amorphous indium zinc oxide with an atomic In:Zn ratio of 2:1, In atom (bonded to 5 O; 3.12 Å from the defect) at interstitial H (charge +1; as a hydroxyl; nearest metals Zn at 2.4 Å, Zn at 2.5 Å, Zn at 2.5 Å, In at 2.8 Å and Zn at 2.9 Å)
functional: r2SCAN
remark: not checked against measurements; a learned potential made the glass; without the cell's charged background, about 0.2 eV higher per unit of positive charge; with the core hole its sign may differ
In 1s binding energy shift without final-state effects, relative to the In average in the defect-free film: 0.24 eV
In 1s binding energy shift without final-state effects, relative to the same atom in the absence of the defect: 0.09 eV

amorphous In-Ga oxide (In:Ga = 2:1), In atom (bonded to 5 O; 2.66 Å from the defect) at an O vacancy with one H 4.4 Å away (charge +1; as H on metal; the missing O was bonded to 1 In and 2 Ga; the metals nearest to the vacant site are Ga at 2.1 Å, Ga at 2.5 Å, In at 2.7 Å, In at 3.1 Å and Ga at 3.2 Å)
functional: r2SCAN
remark: not checked against measurements; a learned potential made the glass; without the cell's charged background, about 0.2 eV higher per unit of positive charge; with the core hole its sign may differ
In 1s binding energy shift without final-state effects, relative to the In average in the defect-free film: 0.35 eV
In 1s binding energy shift without final-state effects, relative to the same atom in the absence of the defect: 0.04 eV